Calculated properties

r2SCAN run on Li₃As in P6₃/mmc finished: enthalpy of formation = -0.82 eV per atom; vs experiment: formation enthalpy = -340 kJ/mol
r2SCAN run on BaAl₂Si₂O₈ in R-3 finished: enthalpy of formation = -3.22 eV per atom; vs experiment: BaAl2Si2O8 (phase not stated): formation enthalpy = -4222.1 kJ/mol, or -3.3661 eV/atom (298 K)
r2SCAN+rVV10 run on KSnF₃ in Pnma finished: enthalpy of formation = -2.73 eV per atom
PBEsol run on SrMg₂Pt₃ in P6/mmm finished: enthalpy of formation = -0.72 eV per atom